Calculations on tetragonal CaAuZn3(100) surface (space group #107) (film 6.1 angstroms in thickness) with HSE (remark: doubtful: it includes the strain energy of another functional's geometry) yield a surface energy of 0.85 J/m².

With PET-OMat-S (machine-learned potential), we obtain for orthorhombic YNiGa2(001) surface (space group #63) (film 13.1 angstroms in thickness) a surface energy of 1.34 J/m².

Calculations on trigonal Ni3AuInBi(11-20) surface (space group #156) (film 8.8 angstroms in thickness) with AM05 (remark: doubtful: it includes the strain energy of another functional's geometry) yield a surface energy of 1.08 J/m².

With revTPSS, we obtain for trigonal MgPbSnSe3(11-20) surface (space group #156) (film 8.3 angstroms in thickness) (remark: doubtful: it includes the strain energy of another functional's geometry) a surface energy of 0.33 J/m².

Calculations on tetragonal LaCoSb2(100) surface (space group #129) (film 8.7 angstroms in thickness) with HSE (remark: doubtful: it includes the strain energy of another functional's geometry) yield a surface energy of 0.89 J/m².

With r²SCAN+D3(BJ)-ATM, we obtain for the (010) surface of Ag2GeS3 (space group Cc) (18.1 Å film) a surface energy of 0.48 J/m².

Calculations on tetragonal Hf4NbC2N3(110) surface (space group #107) (film 9.0 angstroms in thickness) with GGA-PBEsol yield a surface energy of 1.70 J/m².

Calculations on tetragonal Sc4RuAg3(110) surface (space group #123) (film 9.2 angstroms in thickness) with r²SCAN yield a surface energy of 1.39 J/m².

Calculations on orthorhombic Pd2Ni(001) surface (space group #71) (film 12.2 angstroms in thickness) with SOGGA (remark: doubtful: it includes the strain energy of another functional's geometry) yield a surface energy of 2.20 J/m².

Calculations on tetragonal Zr2PdGe2(100) surface (space group #127) (film 6.6 angstroms in thickness) with HSE (remark: doubtful: it includes the strain energy of another functional's geometry) yield a surface energy of 1.87 J/m².

With LDA, we obtain for tetragonal Sc2NiGa(110) surface (space group #123) (film 6.8 angstroms in thickness) (remark: doubtful: it includes the strain energy of another functional's geometry) a surface energy of 1.56 J/m².

With rMS-RPBEl, we obtain for orthorhombic AuCu5(100) surface (space group #65) (film 3.7 angstroms in thickness) (remark: doubtful: it includes the strain energy of another functional's geometry) a surface energy of 1.46 J/m².

Calculations on the (010) surface of TaRuSi (space group Pnma) (3.8 Å film) with optB88-vdW (remark: doubtful: it includes the strain energy of another functional's geometry) yield a surface energy of 2.60 J/m².

Calculations on tetragonal RuNi2Cu2Al5(110) surface (space group #123) (film 6.3 angstroms in thickness) with GGA-PBEsol yield a surface energy of 1.71 J/m².

With GGA-PBEsol, we obtain for tetragonal Hf5MnRh4(110) surface (space group #123) (film 9.0 angstroms in thickness) a surface energy of 1.93 J/m².

Calculations on rhombohedral ordered Hf0.5Zr0.5Cu3(11-20) surface (space group #148) (film 3.7 angstroms in thickness) with GGA-PBEsol yield a surface energy of 2.08 J/m².

Calculations on the (11-20) surface of RbAlSbH (space group R3m) (8.7 Å film) with MACE-MPA-0 (machine-learned potential) yield a surface energy of 0.34 J/m².

With r²SCAN+rVV10, we obtain for tetragonal SrRhPdP2(100) surface (space group #119) (film 6.2 angstroms in thickness) a surface energy of 1.14 J/m².

With PET-OMat-S (machine-learned potential), we obtain for tetragonal Co2Ni(110) surface (space group #139) (film 8.6 angstroms in thickness) a surface energy of 2.53 J/m².

Calculations on rhombohedral HfZr2NbN4(11-20) surface (space group #166) (film 4.8 angstroms in thickness) with optB88-vdW (remark: doubtful: it includes the strain energy of another functional's geometry) yield a surface energy of 2.88 J/m².

With HISS, we obtain for monoclinic Cd5ZnO6(010) surface (space group #12) (film 14.7 angstroms in thickness) a surface energy of 1.35 J/m².

With LDA, we obtain for cubic Sc3Sn(111) surface (space group #221) (film 7.7 angstroms in thickness) (remark: doubtful: it includes the strain energy of another functional's geometry) a surface energy of 1.30 J/m².

Calculations on rhombohedral Be2Zn3Se5(11-20) surface (space group #160) (film 5.8 angstroms in thickness) with MACE-MPA-0 (machine-learned potential) yield a surface energy of 0.31 J/m².

With HSE, we obtain for monoclinic SrRuPb2O6(001) surface (space group #14) (film 12.4 angstroms in thickness) (remark: doubtful: it includes the strain energy of another functional's geometry) a surface energy of 0.50 J/m².

Calculations on the (110) surface of CoPS (space group Pmn21) (13.3 Å film) with r²SCAN+rVV10 yield a surface energy of 1.35 J/m².

Calculations on trigonal Ta2NbC3(10-10) surface (space group #164) (film 10.9 angstroms in thickness) with HSE (remark: doubtful: it includes the strain energy of another functional's geometry) yield a surface energy of 3.48 J/m².

Calculations on rhombohedral InTeS2(11-20) surface (space group #166) (film 5.7 angstroms in thickness) with HSEsol (remark: doubtful: it includes the strain energy of another functional's geometry) yield a surface energy of 0.39 J/m².

With GGA-PBEsol, we obtain for the (10-10) surface of CaAuSb (space group P63mc) (8.1 Å film) a surface energy of 0.97 J/m².

Calculations on orthorhombic Ga(110) surface (space group #63) (film 10.5 angstroms in thickness) with GGA-PBEsol yield a surface energy of 0.60 J/m². Experimentally, Ga (Cmce) has a mean surface energy of 0.77 J/m² (293 K).

With PET-MAD-S 1.6 (machine-learned potential), we obtain for tetragonal Mg3PtAu2(110) surface (space group #123) (film 4.5 angstroms in thickness) a surface energy of 1.06 J/m².

With LDA, we obtain for tetragonal ordered HgS0.5Se0.5(110) surface (space group #122) (film 12.7 angstroms in thickness) (remark: doubtful: it includes the strain energy of another functional's geometry) a surface energy of 0.33 J/m².

With rVV10, we obtain for monoclinic YNiAu(001) surface (space group #14) (film 13.7 angstroms in thickness) (remark: doubtful: it includes the strain energy of another functional's geometry) a surface energy of 1.50 J/m².